DFT (PBE) predicts that TaW3O8 (space group P2/m) has a bulk elastic modulus of 278 GPa. PET-MAD-S 1.6 (machine-learned potential) predicts that Ca3CTe (space group Pm-3m) has a bulk elastic modulus of 53 GPa. DFT (PBEsol) gives SnGe2N4 (space group R3m) a bulk elastic modulus of 205 GPa. PET-OMat-S (machine-learned potential) gives CoPtSi2 (space group Pmn2_1) a bulk elastic modulus of 182 GPa. DFT (LDA) predicts that NiCo2Fe3 (space group P4/mmm) has a bulk elastic modulus of 241 GPa. PBEsol+D3(BJ) predicts that Sn (space group Pm-3m) has a bulk elastic modulus of 61 GPa. In experiments on Sn (I41/amd), the bulk modulus is 58.2 GPa (cast). DFT (PBEsol) predicts that ZrN (space group P63/mmc) has a bulk elastic modulus of 244 GPa. In experiments on ZrN (Fm-3m), the bulk modulus is 248 GPa. DFT (PBEsol) predicts that InScN2 (space group P3m1) (pressure: 5 GPa) (remark: doubtful) has a bulk elastic modulus of 154 GPa.